At the DD-RSH-CAM level, interstitial Ar in MgZnO2 (Pmc21) (an ordered alloy) (remark: the guest may have taken a host atom's site) shows a shortest Ar–Mg bond length, q = +2 of 2.56 Å.
According to r2SCAN+rVV10, the etch step *RuF4 + *F → RuF5(g) (the Ru is an adatom, and takes F from the terrace) on Ru(10-10) with 4.4 F/nm² on the terrace (0.92 nm² surface cell) (remark: not checked against measurements; its electronic state is in doubt; other bonds change too; r2SCAN+rVV10's magnetism here may be an artefact) has a reaction energy with the products still adsorbed of 0.16 eV.
At the ωB97X-D3(BJ) level, the reactant complex of the gas-phase reaction Hf(CH3O)(MeCp)2(CH3) + Si(O)(OSiH3)2 → Hf(OSi(CH3)(OSiH3)2)(CH3O)(MeCp)2 (singlet; second reactant: a molecular model of a silanone, which is an Si=O; surface modeled: silica) shows a distance between the Hf and C atoms whose bond is broken in the reaction of 2.50 Å, a hafnium-carbon bond order from Mayer analysis for the bond that the reaction breaks of 0.60, a Hf-O bond distance (bond that forms during the reaction) of 4.47 Å, a Hf-O Mayer bond order (bond formed by the reaction) of 0.00, a Si-C bond distance (bond that forms during the reaction) of 1.93 Å and a Si-C Mayer bond order (bond formed by the reaction) of 0.87.
According to HSE06 ΔSCF on r2SCAN+rVV10 geometries, a C atom (bonded to 3 H and Si; one of 3 alike) of intact adsorbed SiHMe3 on F-terminated amorphous HfO2 (6.7 F nm⁻²) (0.84 nm⁻² coverage) (remark: its lab check passed, but had no case like this; one small patch, and a learned potential made the glass; the surface is metastable, as it has a lower form) has a binding energy Eb of the carbon 1s level with respect to the vacuum level of the surface without adsorbates (calibrated to one measured line) of 289.93 eV.